DFT results

## clean β-Si3N4(0001) slab, gain peak (mostly the symmetric C-H stretch of CH3 bonded to N) in the infrared difference spectrum (after less before, reacting groups only, field normal to the surface, 20 cm-1 line width) of the step SiMe3(NMe2) → SiMe3* + NMe2*, 1.5 nm² per periodic cell
r2SCAN+rVV10 results
remark: such values missed their lab check in r2SCAN+rVV10; the product may have lower forms
band position (harmonic approximation): 2976 cm-1